Within r²SCAN, neutral Sc on the Ir site (Sc_Ir) in tetragonal Sc-Ir-Cu compound Sc2IrCu [P4/mmm, no. 123] (cell size N_atoms = 32) is found to have a N(E) within ~0.4 eV of E_F of 0.636 states/eV per atom. A neutral Zr vacancy (V_Zr) in tetragonal Zr-Ti-Pd compound ZrTiPd [P4/mmm, no. 123] (cell size N_atoms = 54) was studied in HSE, where its N(E) within ~0.4 eV of E_F equals 0.596 states/eV per atom. Within optB88-vdW, monoclinic ordered Zr0.5Ti0.5Se1.5Te0.5 [Pm, no. 6] is found to have a N(E) within ~0.4 eV of E_F of 0.342 states/eV per atom. Within r²SCAN, Ir incorporated on the Ru sublattice (Ir_Ru) in monoclinic Ca-La-Ru compound Ca2La2Ru [P2/m, no. 10] (1-in-6 replacement) is found to have a N(E) within ~0.4 eV of E_F of 0.902 states/eV per atom. A neutral B interstitial in Sr2Ir3CuGa4 [P-4m2] (30-atom cell) was studied in HSE, where its N(E) within ~0.4 eV of E_F equals 0.368 states/eV per atom. Nb3S4 [P63/m] was studied in GGA-PBEsol, where its N(E) within ~0.4 eV of E_F equals 0.409 states/eV per atom. Within HSE, Cd substituting for Ga (next to 4 Ir) in Ir2RhGa6 [P-3m1] (1 in 24) is found to have a N(E) within ~0.4 eV of E_F of 0.354 states/eV per atom. monoclinic Ta-Mo-Ir compound Ta11MoIr12 [Cm, no. 8] was studied in r²SCAN, where its N(E) within ~0.4 eV of E_F equals 0.696 states/eV per atom. A neutral In vacancy (V_In) (site 2 of 4) in triclinic In4Ga3As2Sb5 [P1, no. 1] (cell size N_atoms = 28) was studied in r²SCAN-L, where its N(E) within ~0.4 eV of E_F equals 0.450 states/eV per atom. La incorporated on the Y sublattice (La_Y) (3-fold site) in tetragonal yttrium iridium antimonide Y5Ir2Sb [I4/mcm, no. 140] (5% La substitution) was studied in r²SCAN, where its N(E) within ~0.4 eV of E_F equals 0.805 states/eV per atom. Within GGA-PBEsol, ZrMnPt2 [I4/mmm] is found to have a N(E) within ~0.4 eV of E_F of 0.680 states/eV per atom, a spin polarization around the Fermi energy of -44.96 % and a highest spin magnetic moment among all atomic sites of 3.376 μ_B. Within r²SCAN, a neutral Sc vacancy (V_Sc) (next to 7 Ir, 1 Pt and 6 Sc) in orthorhombic Sc-Ir-Pt compound Sc6Ir5Pt [Cmmm, no. 65] (cell size N_atoms = 36) is found to have a N(E) within ~0.4 eV of E_F of 0.311 states/eV per atom. Within r²SCAN+SOC, neutral Au on the Ag site (Au_Ag) in hexagonal Au-Ag-Bi compound Au3Ag2Bi3 [P63/mcm, no. 193] (cell size N_atoms = 32) is found to have a N(E) within ~0.4 eV of E_F of 0.373 states/eV per atom. Within GGA-PBEsol, tetragonal ordered Ta2.5Nb0.5Rh [P-4m2, no. 115] is found to have a N(E) within ~0.4 eV of E_F of 0.711 states/eV per atom. Within GGA-PBEsol, Zr incorporated on the Ti sublattice (Zr_Ti) (next to 1 C and 5 N) in orthorhombic Ti3HfCN3 [Amm2, no. 38] (8.33% Zr substitution) is found to have a N(E) within ~0.4 eV of E_F of 0.345 states/eV per atom. Pt4Ni2GeSi2 [Pm] was studied in DFT-LDA, where its N(E) within ~0.4 eV of E_F equals 0.290 states/eV per atom.